Ta<sub>4</sub>N<sub>5</sub> (tantalum nitride) in I4/m, Li dissolved, rich limits from the elemental reference phases or the onset of spontaneous vacancy formation, neglecting secondary compound phases
functional: r2SCAN
remark: not checked against measurements; this route is in doubt
equilibrium activation energy for diffusion by the interstitial mechanism, relative to its most stable site (Ta-rich limit): 5.32 eV
equilibrium activation energy for diffusion by the interstitial mechanism, relative to its most stable site (N-rich limit): 6.18 eV

In-Ga-Zn oxide (amorphous, 2:1:2 metal atomic ratio), O atom (bonded to 2 In and 2 Ga; 2.79 Å from the defect) at an O vacancy holding one H (charge +1; as H on metal; the missing O was bonded to 2 In and 1 Zn; nearest metals In at 2.1 Å, Zn at 2.5 Å, Zn at 2.6 Å, In at 2.7 Å and Zn at 3.2 Å)
functional: r2SCAN
remark: such values missed their lab check; a learned potential made the glass
¹⁷O quadrupole coupling C_Q (eQV_zz/h): 2.90 MHz
EFG tensor asymmetry: 0.17

bare θ-TaN(0001), ending in Ta, surface Ta atom (bonded to 3 N, and to N and Si of the adsorbate; 0.1 Å above the adsorbate-free surface's top heavy atom) beside reacted SiMe2(NMe2)2 (split into C4H12NSi (on Ta) and C2H6N (on Ta)), θ = 1.12 nm⁻²
functional: r2SCAN ΔSCF on r2SCAN+rVV10 geometries
remark: its lab check passed, but had no case like this; the surface is metastable, as it has a lower form; its calibration, in a metal, may not carry over; other products may be lower
Ta 4f7/2 core-level binding energy relative to E<sub>F</sub> (calibrated against one experimental peak): 22.82 eV

the reaction Ru(cymene)(chd)* → Ru(chd)* + cymene* on Ru(10-15) precovered with 0.6 cymene per nm², 1.69 nm² cell, chd: 1,3-cyclohexadiene, cymene: p-cymene
functional: r2SCAN+rVV10//rev-vdW-DF2
remark: the same calculation in rev-vdW-DF2 missed its lab check on clean surfaces' barriers; the barrier may be far too high, as the path may not begin at the reactant's lowest pose; the search may have missed a lower arrangement of the layer; the clean surface was searched harder than the layer
ΔE<sub>TS</sub> relative to the clean surface (gas-phase reference for both): 0.70 eV

In-Ga-Zn oxide (amorphous, 3:1:1 metal atomic ratio), O atom (bonded to 2 In and 1 Ga; 2.95 Å from the defect) at interstitial H (charge +1; as a hydroxyl; nearest metals Zn at 2.4 Å, Zn at 2.4 Å, In at 2.7 Å, In at 2.9 Å and Ga at 3.0 Å)
functional: HSE06 on r2SCAN geometries
remark: such values missed their lab check; a learned potential made the glass
¹⁷O quadrupole coupling C_Q (eQV_zz/h): 3.67 MHz

amorphous Si<sub>3</sub>N<sub>4</sub> bearing 4.3 NH<sub>2</sub> groups and 4.3 NH groups per square nanometer, C atom (in a molecule with no bond to the surface; bonded to 3 H and C; one of 2 alike) of intact adsorbed Ru(EtCp)2, θ = 0.86 nm⁻²
functional: HSE06 ΔSCF on r2SCAN+rVV10 geometries
remark: not checked against measurements; one small patch, and a learned potential made the glass; the surface is metastable, as it has a lower form
core-level C 1s binding-energy shift (relative to C bonded to 3 H and C in gaseous Ru(EtCp)2): -1.14 eV

wurtzite BeO in P63mc, Rh on Be's site
functional: HSE06
full width at half maximum of the emission band at 300 K for hole capture at charge -1: 0.79 eV

CH<sub>3</sub> adsorbed on (111)-oriented Al<sub>3</sub>Sc with Al/Sc termination after predeposition of 10.3 Sc atoms/nm², surface cell area 1.16 nm²
functional: rev-vdW-DF2
remark: this method missed its lab check on clean surfaces
ΔE<sub>ads</sub> (negative for stable adsorption): -2.84 eV
adsorption energy penalty vs. the clean surface (positive = weaker binding): -0.67 eV

a-Ga-Zn-O (cation ratio Ga:Zn = 2:1), Zn atom (bonded to 4 O; 1.76 Å from the defect) at an O vacancy (charge +2; the missing O was bonded to 2 Ga and 1 Zn; nearest metals Zn at 1.8 Å, Ga at 2.1 Å, Ga at 2.6 Å, Zn at 3.0 Å and Ga at 3.3 Å)
functional: r2SCAN
remark: such values missed their lab check; a learned potential made the glass; the sign means little, as η is near 1
QCC C_Q for Zn-67: 11.9 MHz
EFG tensor asymmetry: 0.98

NiCl<sub>2</sub>* → NiCl* + Cl* on the Ni-terminated (100) surface of δ-Ni<sub>2</sub>Si (b < a < c setting) with 3.8 N(CH<sub>3</sub>)<sub>2</sub>/nm² preadsorbed, surface cell area 1.05 nm²
functional: RPBE//rev-vdW-DF2
remark: the layer rearranges into a higher form than its reference, and a lower one may exist; the surface itself rearranges
reverse activation barrier from the separately adsorbed products: 0.64 eV

hydroxylated monoclinic HfO2(-111), with 2.3 terminal OH and 2.3 bridging OH per nm², N atom (in C7H11NZr; bonded to 2 C and Zr, and to Hf of the surface) of the adsorbed product of the step O-H* + O-Zr(C5H5)(NMe2)2* → (O)2Zr(C5H5)(NMe2)* + HNMe2 (earlier: ZrCp(NMe2)3 binds at O-H and loses NMe2 as HNMe2), coverage 0.76 per nm²
functional: PBEsol ΔSCF on r2SCAN+rVV10 geometries
remark: its lab check passed, but had no case like this; the product may have lower forms
binding energy E<sub>b</sub> of the nitrogen 1s level with respect to the vacuum level of the surface without adsorbates (calibrated to one measured line): 403.18 eV

adsorbate-free Cu(111), C atom (bonded to N and 3 C; one of 2 alike) of intact adsorbed Mo(NtBu)2(NMe2)2, θ = 0.67 nm⁻²
functional: r2SCAN+rVV10
interatomic distance between bonded C and N atoms: 1.47 Å
d(C–C): 1.53 Å
perpendicular height above the outermost heavy atom of the adsorbate-free substrate: 3.4 Å

wurtzite GaN in P6<sub>3</sub>mc, Al substituting for Ga complexed with Mn substituting for Ga, charge -1, spin 5/2, about C1 symmetry, nucleus: Ga with 4 N at 1.90 to 1.96 Å, 3.2 Å from the atom with the most spin, mean of 2 alike
functional: r2SCAN on HSE06 geometries
⁶⁹Ga quadrupolar coupling constant C<sub>Q</sub>: -12.3 MHz
N↑ − N↓ in the atom's Voronoi cell: 0.011 electrons

ZrSiO<sub>4</sub> (amorphous), reaction Si-O + NH3 → Si-NH2 + H-O of one molecule with one Si-O bond, one site selected for a low-lying product, d(Si–O) = 1.68 Å, attacked Si with 4 O neighbors, leaving O with 1 Si and 2 Zr, ∠ at O = 101° and 129° from this bond
functional: PBE0-D3(BJ) on r2SCAN+rVV10 geometries
remark: not checked against measurements; a learned potential made the glass; other bonds change too; the search is unsure in glasses with a metal
energy of the pre-reaction complex relative to the gas-phase molecule and the bare glass: -1.23 eV

HfZrO4 in Pc, N on O's site next to Si on Hf's site, polar orthorhombic phase, Hf and Zr in alternate (001) planes, charge -1, at a 4-fold site of O, C1 symmetry, local vibrational mode: the 3rd highest of 3
functional: r2SCAN
remark: its lab check passed, but had no case like this
harmonic wavenumber: 855 cm-1
harmonic wavenumber for ²⁸Si → ³⁰Si isotopic substitution at the Si atom of the defect: 853 cm-1
ν̃_harm (¹⁴N → ¹⁵N at the defect's N): 851 cm-1

polar o-Hf<sub>0.5</sub>Zr<sub>0.5</sub>O<sub>2</sub> with 3.12% of the cations replaced by Ba and 1.56% of the O sites left vacant as compensation, 0% biaxially strained (111) film, disorder represented by a single Zr<sub>16</sub>Hf<sub>15</sub>BaO<sub>63</sub> SQS, concerted polarization flip via Pbcm as the oxygens pass between cations from one side of their plane to the other
functional: r2SCAN
remark: not checked against measurements
polarization switching barrier: 154.3 meV per formula unit
E<sub>reversed</sub> − E<sub>initial</sub> (dopants fixed in place): 0.8 meV per formula unit
spontaneous polarization P<sub>s</sub> (half the switched charge along c): 65.5 μC/cm2